{"compound": "rhombohedral Hf2TiSe6", "space_group": "R-3, #148", "system": "constrained to the Hf2ZrSe6 lattice", "method": "HSE06+D3", "calculated smallest direct gap [eV]": 1.517}
{"compound": "orthorhombic ordered BaHf0.5Zr0.5F6", "space_group": "C222, #21", "system": "+1.5% biaxial strain parallel to (100)", "method": "M08-SO", "calculated smallest direct gap [eV]": 12.24}
{"compound": "PbHfN2O8", "space_group": "P-3", "method": "HSE06 hybrid DFT", "calculated smallest direct gap [eV]": 5.661}
{"compound": "TiSOCl6", "space_group": "P-1", "system": "-3% biaxial strain in the (001) plane", "method": "HSE06+D3(BJ)", "calculated smallest direct gap [eV]": 3.666}
{"compound": "orthorhombic C2F3N", "space_group": "Cmc2_1, #36", "system": "under 3 GPa", "method": "r²SCANh", "calculated smallest direct gap [eV]": 8.351}
{"compound": "monoclinic C3H5N5", "space_group": "P2_1/c, #14", "system": "under 1 GPa", "method": "PBEsol+D3(BJ)", "calculated smallest direct gap [eV]": 3.487}
{"compound": "triclinic ordered Ga0.75Al0.25P0.5Sb0.25As0.25", "space_group": "P1, #1", "method": "DFT (PBEsol)", "calculated smallest direct gap [eV]": 0.249}
{"compound": "C9H8ClNO3", "space_group": "P-1", "system": "at 3 GPa", "method": "HSE06+D3", "calculated smallest direct gap [eV]": 4.179}
{"compound": "cubic CaPbSn2O6", "space_group": "Fm-3m, #225", "method": "r²SCAN+rVV10", "calculated smallest direct gap [eV]": 2.393}
{"compound": "N-Nb2O5", "space_group": "C2/m", "method": "r²SCAN+rVV10", "calculated smallest direct gap [eV]": 2.568, "expt.": "Nb2O5 (orthorhombic, Pbam): band gap = 3.5 eV"}
{"compound": "trigonal NaSrLaBr6", "space_group": "P3, #143", "method": "DFT-LDA", "calculated smallest direct gap [eV]": 3.215}
{"compound": "monoclinic BaPd2S4", "space_group": "P2_1/m, #11", "method": "evGW0@PBEsol", "calculated smallest direct gap [eV]": 1.799}